Within ωB97X-D3(BJ), the gas-phase reaction RuOF3I + HI → RuOF2I2 + HF is found to have a Ru-F distance (reacting bond in the first reactant) of 1.83 Å, a Ru-F Mayer bond order (reacting bond in the first reactant) of 0.78, a Hirshfeld charge on the Ru in the first reactant of 0.83 e, a H-I distance (reacting bond in the second reactant) of 1.61 Å and a H-I Mayer bond order (reacting bond in the second reactant) of 0.99.